First-principles data

- Zn₃Hf₃N (No. 227), Nb incorporated on the Hf sublattice (NbHf), 1 in 12: HISS DOS within ~0.4 eV of E_F 0.432 states/eV per atom